With scalar-relativistic r2SCAN, we obtain for an isolated neutral H–Ni atom pair (lowest electronic state found, interaction energy divided by the bare nuclear Coulomb repulsion) (remark: not checked against measurements) a screening function at an interatomic distance of 0.25 Å of 0.246, a screening function at an interatomic distance of 0.3 Å of 0.190, a screening function at an interatomic distance of 0.35 Å of 0.147, a screening function at an interatomic distance of 0.4 Å of 0.115, a screening function at an interatomic distance of 0.45 Å of 0.0899 and a screening function at an interatomic distance of 0.5 Å of 0.0711.

With RPBE ΔSCF on r2SCAN+rVV10 geometries, we obtain for a C atom (in C6H18HfN3; bonded to 3 H and N; one of 6 alike) of the adsorbed product of the step Hf(NMe2)4 → Hf(NMe2)3* + NMe2* on adsorbate-free Al(111) (surface coverage 0.91 nm⁻²) (remark: not checked against measurements; the product may have lower forms; the hole is probably overscreened in this small cell; a charge-transfer final state, so the main line may lie higher) a BE(C 1s) + Φ(adsorbate-free surface) − BE(C 1s, C bonded to 3 H and N in Hf(NMe2)4 gas) of -0.72 eV.

With r2SCAN with semicore states, we obtain for a Zn atom (bonded to 4 O at 1.92 to 2.04 Å) in amorphous indium gallium zinc oxide with an atomic ratio of In:Ga:Zn = 2:1:1 (quenched sample no. 4, free of defects) (remark: such values missed their lab check; a learned potential made the glass) a ⁶⁷Zn NMR quadrupolar coupling parameter C_Q of -20.9 MHz.

With HSE06 hybrid DFT, we obtain for the Si–N complex (Si$_{Hf}$–N$_{O}$) in m-HfO$_{2}$ (charge +2, spin 1/2, on the O site with 3 Hf at a mean 2.08 Å, about C1 symmetry, nucleus: N with 1 O at 1.36 Å, 1 Si at 1.82 Å and 1 Hf at 2.22 Å, part of the defect and with the most spin) an isotropic hyperfine parameter A$_{iso}$ of ¹⁴N of 39.0 MHz, a dipolar hyperfine coupling T of ¹⁴N (A∥ = A$_{iso}$ + 2T) of 41.0 MHz, a net unpaired spin inside the atomic Voronoi polyhedron of 0.741 electrons, an integrated s spin density inside the atomic PAW sphere of 0.023 electrons and a p contribution to the site's PAW-sphere spin magnetisation of 0.520 electrons.

Calculations on perovskite-structured SrZrO$_{3}$ ((001) film, 0% biaxial epitaxial strain, Pnma, a$_{pc}$ ≤ b$_{pc}$) with PBEsol on r2SCAN+rVV10 geometries (remark: not checked against measurements) yield an average a-axis dynamical effective charge of strontium of 2.51 e, a mean Sr BEC along b of 2.45 e, a mean strontium Born dynamical charge along c of 2.51 e, an average a-axis dynamical effective charge of zirconium of 5.94 e, a mean Zr BEC along b of 5.94 e and a mean zirconium Born dynamical charge along c of 5.94 e.

With HSE06 on r2SCAN geometries, we obtain for an O atom (bonded to 3 Ga; 2.71 Å from the defect) at an O vacancy holding two H (charge +2; as one H on metal and a hydroxyl; the missing O was bonded to 3 Ga; nearest metals Ga at 1.8 Å, Ga at 1.9 Å, Ga at 2.2 Å, Ga at 3.4 Å and Ga at 3.7 Å) in amorphous Ga-Zn oxide (Ga:Zn = 5:1) (remark: such values missed their lab check; a learned potential made the glass) a ¹⁷O quadrupole coupling constant (C_Q) of 5.88 MHz.

Calculations on H2S adsorbed on Cu(100), with half a layer of Cl in fourfold hollows (c(2×2)) (molecularly adsorbed at 0.99 per nm²) with r2SCAN+rVV10 yield a shortest adsorbate-surface S(ads)···Cl(surf) contact (non-bonded) of 3.80 Å and a maximum change in S–H bond length upon adsorption of 0.001 Å.

Calculations on the gas-phase reaction PCl3 + NH3 → PCl2(NH2) + HCl with ωB97M-V//PBE0-D3(BJ) (remark: not checked against measurements) yield a reaction enthalpy at 298 K of -4.1 kJ mol⁻¹, a reaction Gibbs free energy at 298 K and 1 bar of -7 kJ mol⁻¹, a reaction Gibbs free energy at 500 K and 1 bar of -9 kJ mol⁻¹ and a reaction Gibbs free energy at 700 K and 1 bar of -11 kJ mol⁻¹.

Calculations on an isolated neutral Nb–Pt atom pair (lowest electronic state found, classical scattering, repulsive part of the potential, vs. center-of-mass energy) with scalar-relativistic MP2 (remark: not checked against measurements; far from CCSD(T), as second order isn't enough) yield a MTCS at 100 eV of 4.91 Å², a MTCS at 300 eV of 3.33 Å² and a MTCS at 1000 eV of 1.98 Å².

Calculations on a vacancy in Ni (at the global minimum of its migration energy profile) with RPBE (remark: this method missed its lab check) yield a relaxation volume of -3.9 Å^3.

With HSE06 on r2SCAN geometries, we obtain for an In atom (neighbours O at 2.16, 2.16, 2.24 and 2.32 Å; nearest metal Zn at 3.29 Å; 1.96 Å from the defect) with the most spin in its sphere at an O vacancy (charge +1; the missing O was bonded to 1 In, 1 Ga and 1 Zn; nearest metals In at 2.0 Å, Zn at 2.0 Å, Ga at 2.6 Å, Ga at 3.2 Å and In at 3.8 Å) in amorphous InGaZnO4 (cooled at 3 K/ps) (remark: not checked against measurements; a learned potential made the glass; it may ionize in a larger cell; this method's Ga and In couplings were 30 to 70% too small in two measured radicals; the isotropic part lacks core polarization; this form is never the stable one in HSE06) an isotropic ¹¹⁵In HFCC of 5772 MHz, a smallest-magnitude principal value of the ¹¹⁵In hyperfine tensor of 5692 MHz, a ¹¹⁵In HFCC (intermediate-magnitude principal component) of 5693 MHz and a principal ¹¹⁵In hyperfine coupling constant of greatest magnitude of 5933 MHz.

With PBE0-D3(BJ)//ωB97X-D3(BJ), we obtain for the gas-phase dissociative electron attachment e⁻ + AlMe3(SMe2) → AlMe2(SMe2) + CH3⁻ (remark: not checked against measurements) a thermochemical threshold at 0 K of 3.51 eV.